DFT (PBEsol) run on NbCr2CN2 (space group P3m1), cell parameters taken from NbW2CN2 (remark: doubtful) finished: density of states within about 0.2 eV of the Fermi level = 0.466 states/eV per atom
r2SCAN meta-GGA run on RuCoNi2 (space group Cc), -2.4% uniaxial strain parallel to [100] finished: net moment = 1.0 μB/atom
DFT (PBE) run on TiWO5 (space group I4mm), cell parameters taken from HfWO5 finished: mean distance to the nearest neighbour = 1.904 Å, mean distance from the Ti site to its 5 nearest neighbours = 1.986 Å
SevenNet-l3i5 (machine-learned potential) run on NbMnCoTl (space group F-43m) (remark: not the ground state) finished: volume = 15 Å³/atom